Calculated properties

bilayer of ZrSSe (S-Zr-Se from the bottom) on GaSe sliding from AbbA BaC to AbbA CbA stacking, sites lettered from the bottom, anions in capitals, strained to a common lattice / r2SCAN+rVV10 (remark: not checked against measurements; the shear stress is rough) / peak interlayer shear stress (out of AbbA CbA stacking): 343 MPa
bilayer of BiTeCl (Cl-Bi-Te from the bottom) on BiTeCl (Te-Bi-Cl from the bottom) sliding from AbC AbC to AbC BcA stacking, sites lettered from the bottom, anions in capitals / r2SCAN+rVV10 (remark: not checked against measurements) / peak interlayer shear stress (out of AbC BcA stacking): 435 MPa
R-type 2L-MoS2 in a sliding-induced stacking transition from AbA BcB to AbA CaC, under a vertical pressure of 4 GPa, sites lettered from the bottom, anions in capitals / optB86b-vdW (remark: not checked against measurements) / critical shear stress for interlayer sliding: 1225 MPa
parallel MoSi2N4 bilayer with the top layer sliding from AbBcBbA BcCaCcB to AbBcBbA CaAbAaC stacking, at -4% biaxial strain, sites lettered from the bottom, anions in capitals / r2SCAN+rVV10 (remark: not checked against measurements) / critical shear stress for interlayer sliding: 430 MPa / second-order 2D elastic constant C11 of a single sheet: 725.1 N/m / second-order 2D elastic constant C12 of a single sheet: 249.2 N/m
antiparallel PtS2 bilayer undergoing an interlayer translation from the AbC AcB to the AbC BaC registry, sites lettered from the bottom, anions in capitals / rev-vdW-DF2 (remark: not checked against measurements) / critical shear stress for interlayer sliding: 576 MPa
bilayer of MoSSe (Se-Mo-S from the bottom) over MoSSe (S-Mo-Se from the bottom) along the sliding path from AbA BcB to AbA CaC, under a vertical pressure of 4 GPa, sites lettered from the bottom, anions in capitals / r2SCAN+rVV10 (remark: not checked against measurements) / critical shear stress for interlayer sliding: 1039 MPa / second-order 2D elastic constant C11 of a single sheet: 132.2 N/m / second-order 2D elastic constant C12 of a single sheet: 31.5 N/m
a bilayer of BiTeBr (Br-Bi-Te from the bottom) on BiTeBr (Te-Bi-Br from the bottom) sliding from AbC AbC to AbC BcA stacking, sites lettered from the bottom, anions in capitals / r2SCAN+rVV10 (remark: not checked against measurements) / peak interlayer shear stress (out of AbC BcA stacking): 251 MPa